compound; space group; theory; volume [Å³ per atom]
SrBe2F6; C2/c; r2SCAN meta-GGA; 11
VNi₆Si; P4/mmm; r2SCAN meta-GGA; 11